Simulation summary

* PtPd₂Cu₉ in P4/mmm, no. 123: DFT-PBEsol volume 12.3 Å³/atom
* LaFCl₂ in P6₃/mmc, no. 194, +1.6% equibiaxial strain in (0001): HSE06+D3 strain normal to the (0001) plane -1.113 %
* PuRu in Pm-3m, +0.8% uniaxial strain along [110]: PBEsol+SOC (remark: doubtful) net moment 1.92 μB/atom
* Hf₂Nb₅ in I4/mmm, no. 139: SevenNet-0 (machine-learned potential) (remark: without LO-TO splitting) top optical phonon 155 cm-1
* NiPd₂Co in I4/mmm, no. 139: DFT-PBEsol density 10.86 g/cm³, mean distance to the nearest neighbour 2.599 Å, lattice constant a 3.741 Å, lattice constant c 7.221 Å, mean distance from the Ni site to its 12 nearest neighbours 2.615 Å
* InZrN₂ in Fd3̄m, no. 227: MS-B86bl (remark: doubtful: it includes the strain energy of another functional's geometry) energy relative to the P4/mmm order 57.06 meV/atom
* LuCuBi₂ in P4/nmm, no. 129: DFT-r2SCAN energy of formation -0.33 eV/atom
* cotunnite HfO2 in Pnma, +1% uniaxial strain along [010]: DFT-PBEsol onset of strong absorption (10 per μm) 5.111 eV, reflectance at 589 nm 18.04 %, refractive index at 589 nm 2.477, extinction coefficient at 589 nm 0.000, refractive index at 193 nm 3.255, extinction coefficient at 193 nm 1.051; vs experiment: unstrained HfO2 (phase not stated): refractive index = 1.95 (infrared)
* zircon-type ScVO₄ in I4₁/amd, no. 141: DFT-PBEsol energy of formation -2.98 eV/atom
* InGaAl8As4Bi6 in Pm: PET-MAD-S 1.6 (machine-learned potential) shear modulus (Hill average) 26.85 GPa, Young's modulus (Hill average) 68.41 GPa, Poisson's ratio (Hill average) 0.274, longitudinal speed of sound in a polycrystal 3.916 km/s, transverse speed of sound in a polycrystal 2.186 km/s, elastic Debye temperature 236.2 K
* Mg₄La₄CdAg₃In₄ in P4̄3m, no. 215: PET-OMat-S (machine-learned potential) energy of formation -0.38 eV/atom
* ordered Sn₀.₁₂₅Ge₀.₁₂₅Si₀.₇₅ in I4̄, no. 82: CAM-B3LYP computed band gap 3.61 eV